Simulation summary

With r²SCAN, we obtain for amorphous silicon boron oxynitride (Si₀.₉₂B₀.₀₈O₀.₁₀₇N₁.₂₃₅) (remark: a learned potential made the glass) a static dielectric constant of 8.016.
Calculations on a-Si₀.₇₁Mg₀.₂₉Ox with r²SCAN (remark: a learned potential made the glass) yield a static dielectric constant of 5.496.
With r²SCAN, we obtain for a-Zr₀.₄₂Ta₀.₃₄La₀.₂₄Ox (remark: a learned potential made the glass) a static dielectric constant of 22.092.
Calculations on a-B₀.₆Si₀.₄Ox with r²SCAN (remark: a learned potential made the glass) yield a static dielectric constant of 3.584.
With r²SCAN, we obtain for a-Hf₀.₄₉Sc₀.₂₄Ta₀.₁₉Mg₀.₀₈Ox (remark: a learned potential made the glass) a static dielectric constant of 18.541.
With r²SCAN, we obtain for a-Hf₀.₇₄Mg₀.₂₆Ox (remark: a learned potential made the glass) a static dielectric constant of 17.304.
Calculations on a-Hf₀.₅₃Mg₀.₄₇Ox with r²SCAN (remark: a learned potential made the glass) yield a static dielectric constant of 16.427.
With r²SCAN, we obtain for amorphous silicon boron aluminum zirconium oxynitride (Si₀.₅₉B₀.₂₃Al₀.₁₃Zr₀.₀₅O₀.₅₉₃N₀.₈₁₈) (remark: a learned potential made the glass) a static dielectric constant of 7.277.